[vdW-DF-cx] Ga2Se3 [Cmc21]: net magnetic moment μ = 0.00 μB per atom
[revTPSS] Sr3AuSi3 [C2/m]: net magnetic moment μ = 0.00 μB per atom
[r²SCAN+rVV10] Be5P4F10 [P-4m2]: net magnetic moment μ = 0.00 μB per atom
[r2SCAN] TiRe3Ru2B9 [P-62m]: net magnetic moment μ = 0.00 μB per atom
[HSE06+D3] Zn2Sn3Te5 [R3m]: net magnetic moment μ = 0.00 μB per atom
[r2SCAN] Si2P2S [Imm2]: net magnetic moment μ = 0.00 μB per atom
[optB86b-vdW] Rb5O [P4/mbm]: net magnetic moment μ = 0.00 μB per atom
[r2SCAN] Co2GaGe2 [P-3m1]: net magnetic moment μ = 0.00 μB per atom
[optB86b-vdW] HfF4 [I4/mmm]: net magnetic moment μ = 0.00 μB per atom
[r2SCAN] ZnZrN2 [Pmc21]: net magnetic moment μ = 0.00 μB per atom
[r²SCAN+rVV10] BaPd3Hf4O12 [Im-3]: net magnetic moment μ = 0.00 μB per atom
[r2SCAN] ordered Hf0.25Zr0.75N [Pm-3m]: net magnetic moment μ = 0.00 μB per atom
[r2SCAN] Sr4Si4C3 [P21]: net magnetic moment μ = 0.00 μB per atom
[r2SCAN] RbBaSb [P63/mmc]: net magnetic moment μ = 0.00 μB per atom
[r²SCAN+U] K2FeO3 [C2/c]: net magnetic moment μ = 0.00 μB per atom
[PBEsol] Zr2N [P42/mnm]: net magnetic moment μ = 0.00 μB per atom
[r2SCAN] alpha-CdP2: net magnetic moment μ = 0.00 μB per atom
[r2SCAN] BeGeP2 [Pmma]: net magnetic moment μ = 0.00 μB per atom
[r2SCAN] Al4SiS8 [I-4m2]: net magnetic moment μ = 0.00 μB per atom
[r²SCAN+rVV10] Si3O6I [R-3m]: net magnetic moment μ = 0.00 μB per atom
[r2SCAN] ZnSi4C3N2 [Cmc21]: net magnetic moment μ = 0.00 μB per atom
[PBEsol] MgZr3N4 [Pm-3m]: net magnetic moment μ = 0.00 μB per atom
[r2SCAN] KOsAs [P4/nmm]: net magnetic moment μ = 0.00 μB per atom
[r2SCAN] Li5Ni4GaTi2O12 [C2]: net magnetic moment μ = 0.17 μB per atom